Cd3ZnS4 (P3m1); DFT-PBE (remark: without LO-TO splitting); highest phonon wavenumber at q = 0 (without LO–TO splitting) 309 cm⁻¹
Cd6S5Se (P-4m2); DFT-PBEsol (remark: without LO-TO splitting); highest phonon wavenumber at q = 0 (without LO–TO splitting) 285 cm⁻¹